| Crystal | Space group | Method | Nearest-neighbour Co–Ir distance [angstrom] | Minimum Ir–Ir interatomic distance [angstrom] | Nearest-neighbour Ru–Ir distance [angstrom] |
|---|---|---|---|---|---|
| Ir9RuCo2 | P4/mmm, No. 123 | r²SCAN | 2.65 | 2.68 | 2.69 |